Simulation summary

ordered LiMg$_{0.5}$Zn$_{0.5}$N [R3m, No. 160] | PET-OMat-S (machine-learned potential) | volume per atom: 10.2 Å3/atom